Relaxed structures from a DFT study of Te on Ge's site at the 90° Shockley partial in Ge (Fd-3m)

They can include metastable forms and reference structures, such as a clean host or a free molecule. Learned potentials proposed many of the starting structures, and made any amorphous part.

The defect in the dipole's cell (Ge575Te), relaxed in r2SCAN:
576
Lattice="19.6782 -19.7375 0.0104 21.9969 19.7375 -0.0297 0 0 16.0607" pbc="T T T"
Ge 20.528 -16.857 0.007
Ge 22.804 -16.017 0.009
Ge 22.704 -13.56 0.007
Ge 18.083 -12.719 0.008
Ge 24.982 -12.694 0.006
Ge 11.01 -10.273 0.009
Ge 18.037 -10.253 0.007
Ge 24.95 -10.253 0.003
Ge 20.356 -9.442 0.005
Ge 20.376 -6.981 0.007
Ge 27.263 -7 -0.004
Ge 22.698 -6.164 0.003
Ge 29.572 -6.201 0.018
Ge 8.612 -6.141 0.006
Ge 15.736 -6.15 0.001
Ge 29.597 -3.759 0.029
Ge 15.832 -3.682 0.001
Ge 22.793 -3.703 0.004
Ge 3.832 -2.879 0.017
Ge 18.204 -2.874 0.002
Ge 25.122 -2.886 -0.005
Ge 18.516 -0.423 0.009
Ge 1.137 0.413 0.025
Ge 20.85 0.419 -0.01
Ge 7.679 2.918 -0.007
Ge 21.144 2.871 0.001
Ge 14.357 3.022 0.016
Ge 30.553 3.568 0.048
Ge 23.491 3.699 -0.001
Ge 16.659 3.767 0.003
Ge 30.644 6.074 0.032
Ge 16.721 6.203 0.007
Ge 23.607 6.16 -0.002
Ge 19.027 7.008 -0.001
Ge 25.95 6.971 0.001
Ge 25.982 9.441 -0.004
Ge 12.16 9.458 -0.012
Ge 19.047 9.456 0.001
Ge 14.459 10.257 0.025
Ge 21.352 10.28 -0.007
Ge 28.314 10.262 0.006
Ge 21.317 12.736 -0.011
Ge 28.29 12.74 -0.009
Ge 16.717 13.511 -0.012
Ge 23.621 13.562 -0.013
Ge 23.526 16.022 -0.016
Ge 18.904 16.816 -0.018
Ge 3.502 -0.415 0.078
Ge 7.953 0.45 0.069
Ge 14.43 12.69 0.061
Ge 31.906 -2.982 0.16
Ge 13.924 0.644 0.274
Ge 32.429 -0.628 0.696
Ge 11.605 0.651 1.302
Ge 34.761 -0.605 1.713
Ge 11.046 3.003 1.84
Ge 12.198 -6.076 1.942
Ge 12.233 -3.572 1.873
Ge 24.33 0.406 1.94
Te 34.238 3.583 1.94
Ge 8.721 7.068 1.937
Ge 17.088 -16.863 2.011
Ge 19.372 -16.014 2.02
Ge 19.247 -13.557 2.016
Ge 26.131 -13.527 1.998
Ge 14.607 -12.7 2.02
Ge 21.547 -12.734 2.014
Ge 21.502 -10.28 2.011
Ge 14.545 -10.224 2.006
Ge 28.379 -10.248 1.983
Ge 23.802 -9.453 2.013
Ge 30.692 -9.494 2.003
Ge 9.835 -9.429 2.022
Ge 16.879 -9.418 2.019
Ge 30.681 -7.076 2.012
Ge 23.815 -7.008 2.012
Ge 9.844 -6.92 2.011
Ge 16.894 -6.949 2.022
Ge 26.119 -6.203 2.005
Ge 19.235 -6.149 2.018
Ge 26.186 -3.763 2.006
Ge 5.035 -3.69 2.031
Ge 19.331 -3.687 2.021
Ge 28.485 -2.986 2.043
Ge 35.211 -3.002 2.007
Ge 21.676 -2.868 2.012
Ge 7.356 -2.826 2.041
Ge 14.677 -2.812 1.987
Ge 28.697 -0.553 1.966
Ge 21.961 -0.415 1.992
Ge 17.488 0.426 2.039
Ge 39.379 0.408 1.981
Ge 4.277 2.886 2.012
Ge 17.715 2.883 2.015
Ge 24.645 2.859 1.997
Ge 27.038 3.64 1.992
Ge 20.035 3.706 2.011
Ge 6.519 3.769 1.979
Ge 13.274 3.9 1.997
Ge 27.122 6.122 1.999
Ge 20.145 6.163 2.007
Ge 13.301 6.305 2.011
Ge 34.246 6.339 2.011
Ge 29.481 6.929 2.041
Ge 15.61 7.037 2.015
Ge 22.466 6.992 2.006
Ge 29.504 9.432 2.012
Ge 15.612 9.463 2.027
Ge 22.5 9.454 2.004
Ge 17.904 10.281 2.008
Ge 24.822 10.277 2.002
Ge 17.865 12.725 2.006
Ge 24.796 12.745 1.999
Ge 20.155 13.549 2.001
Ge 27.117 13.579 2.001
Ge 20.058 15.997 1.992
Ge 22.335 16.842 1.99
Ge 22.028 19.305 1.997
Ge 32.968 -6.276 2.106
Ge 15.176 -0.382 2.084
Ge 4.676 0.434 2.085
Ge 31.422 2.611 2.145
Ge 32.946 -3.852 2.166
Ge 7.088 -0.355 2.194
Ge 30.946 0.251 2.424
Ge 11.741 -0.355 3.605
Ge 35.774 0.318 3.821
Ge 11.129 -2.762 3.909
Ge 38.193 -0.448 3.934
Ge 9.892 3.855 3.86
Ge 9.877 6.278 3.921
Ge 20.533 -16.853 4.03
Ge 22.808 -16.01 4.03
Ge 15.757 -13.553 4.035
Ge 22.699 -13.56 4.023
Ge 18.077 -12.735 4.026
Ge 24.985 -12.73 4.017
Ge 11.003 -10.274 4.032
Ge 18.035 -10.268 4.023
Ge 24.94 -10.288 4.016
Ge 20.355 -9.454 4.021
Ge 27.232 -9.472 4
Ge 13.341 -9.415 4.01
Ge 20.377 -6.993 4.021
Ge 27.227 -7.048 4.012
Ge 13.353 -6.912 3.986
Ge 29.537 -6.319 4.018
Ge 22.695 -6.168 4.019
Ge 8.682 -6.053 4.032
Ge 15.717 -6.121 4.028
Ge 29.552 -3.918 4.03
Ge 36.33 -3.767 4.037
Ge 22.789 -3.712 4.018
Ge 15.787 -3.641 4.035
Ge 8.67 -3.532 4.021
Ge 3.802 -2.889 4.029
Ge 18.18 -2.859 4.031
Ge 25.108 -2.894 4.012
Ge 3.482 -0.425 4.033
Ge 25.321 -0.436 3.994
Ge 1.157 0.422 4.007
Ge 20.866 0.416 4.037
Ge 27.632 0.359 3.953
Ge 14.294 2.91 3.98
Ge 21.156 2.871 4.016
Ge 7.628 3.017 4.013
Ge 16.605 3.714 4.018
Ge 23.503 3.696 4.008
Ge 37.899 3.719 3.989
Ge 16.699 6.167 4.021
Ge 23.619 6.163 4.009
Ge 19.009 6.985 4.013
Ge 25.964 6.977 4.006
Ge 32.984 6.96 4.049
Ge 12.163 7.073 4.015
Ge 19.037 9.436 4.012
Ge 12.154 9.491 4.023
Ge 26.001 9.458 4.005
Ge 14.466 10.246 4.042
Ge 21.341 10.268 4.013
Ge 28.339 10.296 4.014
Ge 21.308 12.724 4.009
Ge 28.338 12.792 4.005
Ge 16.716 13.526 4.021
Ge 23.61 13.551 4.005
Ge 23.506 16.008 3.998
Ge 18.903 16.838 3.996
Ge 18.495 -0.407 4.088
Ge 14.034 0.449 4.063
Ge 28.101 2.799 4.059
Ge 35.632 2.787 4.119
Ge 30.632 6.065 4.069
Ge 14.447 12.668 4.077
Ge 31.782 -3.02 4.191
Ge 30.508 3.56 4.179
Ge 8.053 0.628 4.299
Ge 31.199 -0.68 4.73
Ge 10.362 0.641 5.341
Ge 28.89 -0.662 5.764
Ge 34.88 -0.46 5.949
Ge 39.36 0.41 5.941
Ge 10.926 2.982 5.868
Ge 17.058 -16.861 6.042
Ge 19.355 -16.023 6.04
Ge 19.241 -13.563 6.039
Ge 26.129 -13.512 6.039
Ge 14.563 -12.729 6.037
Ge 21.542 -12.739 6.034
Ge 14.532 -10.251 6.015
Ge 21.499 -10.283 6.032
Ge 28.386 -10.262 6.002
Ge 23.801 -9.459 6.025
Ge 30.686 -9.466 6.04
Ge 9.832 -9.429 6.044
Ge 16.866 -9.441 6.027
Ge 16.89 -6.972 6.024
Ge 23.813 -7.013 6.027
Ge 30.676 -7.047 6.049
Ge 9.843 -6.926 6.038
Ge 19.231 -6.166 6.027
Ge 26.117 -6.212 6.021
Ge 12.192 -6.083 6.01
Ge 26.167 -3.778 6.024
Ge 5.017 -3.71 6.026
Ge 19.333 -3.705 6.027
Ge 12.22 -3.582 5.984
Ge 28.469 -3.039 6.014
Ge 21.677 -2.878 6.027
Ge 35.162 -2.928 6.024
Ge 7.318 -2.822 6.019
Ge 21.967 -0.427 6.041
Ge 24.295 0.415 6.023
Ge 4.282 2.898 6.027
Ge 17.701 2.877 6.029
Ge 24.599 2.867 6.038
Ge 13.234 3.745 5.996
Ge 20.032 3.7 6.022
Ge 26.962 3.678 6.039
Ge 34.286 3.678 6.036
Ge 6.529 3.792 6.042
Ge 27.108 6.148 6.024
Ge 13.269 6.19 6.006
Ge 20.142 6.161 6.021
Ge 34.24 6.157 6.024
Ge 8.737 7.045 5.956
Ge 15.575 6.992 6.029
Ge 22.467 6.983 6.018
Ge 15.594 9.432 6.046
Ge 22.499 9.445 6.017
Ge 29.497 9.448 6.028
Ge 17.895 10.251 6.019
Ge 24.822 10.264 6.015
Ge 17.868 12.694 6.014
Ge 24.79 12.731 6.01
Ge 20.148 13.554 6.013
Ge 27.108 13.561 6.011
Ge 20.059 16.011 6.009
Ge 22.341 16.849 6.006
Ge 22.046 19.317 5.979
Ge 32.976 -6.274 6.093
Ge 32.945 -3.855 6.146
Ge 14.631 -2.809 6.068
Ge 6.807 -0.385 6.127
Ge 4.505 0.431 6.066
Ge 17.316 0.433 6.097
Ge 31.958 2.786 6.125
Ge 29.466 6.957 6.051
Ge 14.892 -0.342 6.203
Ge 32.597 0.378 6.42
Ge 10.23 -0.388 7.618
Ge 10.85 -2.799 7.915
Ge 27.93 0.338 7.861
Ge 36.036 0.378 7.915
Ge 9.898 3.843 7.909
Ge 20.526 -16.856 8.047
Ge 22.804 -16.016 8.044
Ge 15.746 -13.562 8.046
Ge 22.706 -13.559 8.04
Ge 18.063 -12.733 8.045
Ge 24.983 -12.693 8.038
Ge 11.008 -10.291 8.047
Ge 18.026 -10.266 8.04
Ge 24.952 -10.251 8.035
Ge 13.344 -9.449 8.025
Ge 20.348 -9.448 8.039
Ge 27.253 -9.435 8.01
Ge 13.376 -6.96 8.001
Ge 20.373 -6.986 8.04
Ge 27.268 -6.996 8.028
Ge 15.73 -6.155 8.033
Ge 22.697 -6.165 8.036
Ge 8.61 -6.138 8.041
Ge 36.319 -3.795 8.009
Ge 8.527 -3.663 8.029
Ge 15.829 -3.686 8.034
Ge 22.796 -3.704 8.038
Ge 3.829 -2.878 8.049
Ge 18.199 -2.877 8.034
Ge 25.126 -2.881 8.029
Ge 18.512 -0.425 8.043
Ge 25.505 -0.437 7.964
Ge 38.341 -0.436 7.98
Ge 20.843 0.418 8.025
Ge 28.194 2.808 7.989
Ge 35.529 2.817 8.024
Ge 7.684 2.918 8.022
Ge 21.134 2.87 8.04
Ge 14.356 3.022 8.045
Ge 23.476 3.701 8.042
Ge 37.833 3.709 8.017
Ge 16.656 3.769 8.033
Ge 30.647 6.085 8.046
Ge 16.721 6.204 8.037
Ge 23.607 6.162 8.032
Ge 9.87 6.264 7.965
Ge 32.994 6.939 8.028
Ge 12.168 7.037 8.009
Ge 19.026 7.01 8.029
Ge 25.951 6.973 8.033
Ge 25.981 9.442 8.03
Ge 12.161 9.457 8.018
Ge 19.046 9.457 8.031
Ge 21.35 10.282 8.024
Ge 28.315 10.259 8.038
Ge 21.314 12.739 8.021
Ge 28.29 12.738 8.024
Ge 16.718 13.508 8.014
Ge 23.619 13.563 8.018
Ge 23.524 16.024 8.016
Ge 18.892 16.834 8.012
Ge 29.575 -6.197 8.051
Ge 29.603 -3.752 8.06
Ge 3.5 -0.415 8.11
Ge 1.135 0.414 8.06
Ge 7.953 0.451 8.1
Ge 30.609 3.583 8.072
Ge 14.46 10.254 8.056
Ge 14.432 12.685 8.091
Ge 31.914 -2.988 8.185
Ge 13.923 0.645 8.304
Ge 32.473 -0.644 8.707
Ge 11.605 0.652 9.333
Ge 34.786 -0.629 9.747
Ge 12.23 -3.573 9.903
Ge 11.046 3.003 9.87
Ge 17.056 -16.855 10.043
Ge 19.352 -16.014 10.048
Ge 19.246 -13.557 10.046
Ge 26.134 -13.526 10.028
Ge 14.508 -12.79 10.048
Ge 21.547 -12.73 10.044
Ge 14.506 -10.293 10.039
Ge 21.508 -10.273 10.041
Ge 28.382 -10.248 10.013
Ge 16.844 -9.459 10.049
Ge 30.694 -9.495 10.034
Ge 23.81 -9.439 10.043
Ge 30.683 -7.077 10.042
Ge 23.832 -6.989 10.042
Ge 9.843 -6.924 10.042
Ge 19.219 -6.168 10.048
Ge 26.142 -6.172 10.036
Ge 12.195 -6.077 9.973
Ge 26.228 -3.72 10.038
Ge 35.216 -3.018 10.037
Ge 21.668 -2.876 10.042
Ge 14.672 -2.813 10.018
Ge 28.796 -0.457 9.997
Ge 21.957 -0.421 10.023
Ge 24.328 0.404 9.972
Ge 39.369 0.417 10.013
Ge 4.287 2.887 10.038
Ge 17.706 2.883 10.046
Ge 24.647 2.858 10.028
Ge 34.166 3.53 10.019
Ge 27.046 3.642 10.024
Ge 20.023 3.709 10.044
Ge 6.527 3.771 10.007
Ge 13.274 3.9 10.028
Ge 27.127 6.124 10.03
Ge 34.165 6.054 10.025
Ge 20.143 6.166 10.038
Ge 13.301 6.304 10.041
Ge 15.61 7.037 10.046
Ge 22.465 6.995 10.037
Ge 8.724 7.069 9.967
Ge 29.507 9.426 10.044
Ge 22.498 9.457 10.034
Ge 17.904 10.282 10.039
Ge 24.819 10.279 10.033
Ge 17.864 12.725 10.036
Ge 24.795 12.746 10.029
Ge 20.151 13.556 10.03
Ge 27.116 13.579 10.031
Ge 20.05 16.007 10.02
Ge 22.33 16.846 10.02
Ge 22.019 19.307 10.028
Ge 9.837 -9.435 10.056
Ge 16.875 -6.98 10.052
Ge 32.969 -6.28 10.135
Ge 5.035 -3.69 10.061
Ge 19.321 -3.701 10.052
Ge 28.54 -2.918 10.076
Ge 7.354 -2.824 10.072
Ge 15.173 -0.383 10.114
Ge 4.677 0.435 10.115
Ge 17.483 0.427 10.07
Ge 31.699 2.759 10.148
Ge 29.489 6.921 10.071
Ge 15.612 9.463 10.058
Ge 32.95 -3.856 10.195
Ge 7.089 -0.354 10.224
Ge 31.09 0.351 10.446
Ge 11.742 -0.354 11.635
Ge 11.127 -2.76 11.938
Ge 35.757 0.346 11.853
Ge 9.894 3.855 11.891
Ge 20.547 -16.851 12.042
Ge 22.818 -16.007 12.05
Ge 15.739 -13.581 12.044
Ge 22.703 -13.557 12.05
Ge 24.988 -12.726 12.045
Ge 18.027 -10.28 12.05
Ge 24.945 -10.283 12.045
Ge 20.349 -9.458 12.049
Ge 27.236 -9.466 12.028
Ge 13.335 -9.423 12.036
Ge 20.376 -6.997 12.049
Ge 27.234 -7.039 12.041
Ge 13.35 -6.918 12.013
Ge 29.544 -6.308 12.045
Ge 22.695 -6.167 12.048
Ge 22.794 -3.71 12.044
Ge 25.116 -2.888 12.04
Ge 25.34 -0.432 12.017
Ge 38.175 -0.44 11.964
Ge 1.158 0.422 12.034
Ge 27.655 0.377 11.976
Ge 35.499 2.819 11.99
Ge 14.292 2.911 12.013
Ge 21.15 2.87 12.041
Ge 7.63 3.016 12.043
Ge 23.495 3.697 12.03
Ge 37.822 3.687 12.011
Ge 23.62 6.164 12.037
Ge 9.878 6.277 11.951
Ge 32.998 6.925 12.042
Ge 19.008 6.987 12.044
Ge 25.967 6.976 12.036
Ge 12.164 7.072 12.046
Ge 19.036 9.439 12.042
Ge 26.001 9.457 12.034
Ge 21.339 10.27 12.041
Ge 28.339 10.293 12.044
Ge 21.306 12.726 12.036
Ge 28.338 12.79 12.033
Ge 23.608 13.552 12.034
Ge 23.505 16.009 12.026
Ge 18.899 16.845 12.028
Ge 18.059 -12.747 12.05
Ge 11.008 -10.301 12.057
Ge 8.68 -6.051 12.058
Ge 15.712 -6.127 12.056
Ge 29.566 -3.903 12.059
Ge 36.331 -3.773 12.07
Ge 15.783 -3.646 12.063
Ge 8.67 -3.531 12.051
Ge 3.802 -2.889 12.057
Ge 18.175 -2.862 12.059
Ge 3.482 -0.425 12.061
Ge 18.491 -0.409 12.116
Ge 20.861 0.416 12.064
Ge 14.033 0.45 12.093
Ge 28.155 2.808 12.07
Ge 16.602 3.715 12.05
Ge 30.645 6.076 12.113
Ge 16.699 6.168 12.052
Ge 12.155 9.49 12.053
Ge 14.467 10.247 12.073
Ge 14.446 12.669 12.11
Ge 16.716 13.523 12.054
Ge 31.794 -3.003 12.218
Ge 30.604 3.573 12.193
Ge 8.054 0.628 12.329
Ge 31.229 -0.65 12.755
Ge 10.362 0.641 13.371
Ge 28.907 -0.65 13.788
Ge 10.925 2.982 13.901
Ge 17.087 -16.859 14.023
Ge 19.377 -16.021 14.044
Ge 14.566 -12.727 14.047
Ge 28.386 -10.261 14.031
Ge 14.533 -10.25 14.039
Ge 26.121 -6.207 14.049
Ge 12.192 -6.082 14.036
Ge 12.22 -3.581 14.011
Ge 28.477 -3.029 14.04
Ge 7.318 -2.822 14.047
Ge 34.873 -0.472 13.968
Ge 24.301 0.416 14.043
Ge 39.363 0.408 13.965
Ge 24.609 2.868 14.044
Ge 13.233 3.745 14.029
Ge 20.032 3.699 14.049
Ge 26.977 3.675 14.045
Ge 34.314 3.67 14.021
Ge 34.248 6.15 14.042
Ge 13.269 6.19 14.038
Ge 20.142 6.161 14.05
Ge 8.737 7.045 13.986
Ge 22.467 6.983 14.046
Ge 22.499 9.445 14.045
Ge 24.821 10.264 14.043
Ge 17.867 12.694 14.049
Ge 24.79 12.731 14.038
Ge 20.149 13.551 14.042
Ge 27.107 13.561 14.038
Ge 20.063 16.007 14.034
Ge 22.343 16.848 14.035
Ge 22.048 19.315 14.005
Ge 19.244 -13.562 14.057
Ge 26.129 -13.512 14.068
Ge 21.544 -12.736 14.059
Ge 21.502 -10.28 14.058
Ge 23.803 -9.456 14.052
Ge 30.685 -9.466 14.068
Ge 9.833 -9.432 14.06
Ge 16.868 -9.44 14.054
Ge 16.891 -6.972 14.051
Ge 23.816 -7.01 14.055
Ge 30.675 -7.047 14.077
Ge 9.843 -6.929 14.06
Ge 32.972 -6.269 14.123
Ge 19.232 -6.165 14.054
Ge 26.174 -3.772 14.052
Ge 5.017 -3.711 14.054
Ge 19.334 -3.704 14.052
Ge 21.678 -2.877 14.052
Ge 35.16 -2.935 14.057
Ge 14.63 -2.809 14.097
Ge 21.971 -0.425 14.062
Ge 4.505 0.431 14.093
Ge 17.316 0.432 14.126
Ge 4.282 2.898 14.053
Ge 17.701 2.876 14.058
Ge 6.529 3.792 14.071
Ge 27.111 6.146 14.055
Ge 15.575 6.993 14.06
Ge 29.47 6.956 14.09
Ge 15.594 9.433 14.077
Ge 29.498 9.447 14.06
Ge 17.894 10.251 14.052
Ge 32.939 -3.848 14.181
Ge 6.807 -0.385 14.157
Ge 14.891 -0.342 14.232
Ge 31.981 2.795 14.196
Ge 32.604 0.385 14.477
Ge 10.23 -0.388 15.648
Ge 35.746 2.769 15.846
Ge 10.851 -2.8 15.944
Ge 27.92 0.324 15.89
Ge 36.063 0.325 15.928
Ge 9.894 3.843 15.941
Ge 15.961 -15.993 16.045
Ge 13.352 -9.438 16.049
Ge 27.251 -9.437 16.039
Ge 13.38 -6.952 16.027
Ge 36.32 -3.79 16.044
Ge 38.368 -0.459 16.008
Ge 25.498 -0.44 15.987
Ge 28.166 2.797 16.008
Ge 9.869 6.264 15.996
Ge 12.167 7.038 16.04
Ge 32.994 6.961 16.03
Ge 15.766 -13.533 16.055
Ge 8.528 -3.665 16.056
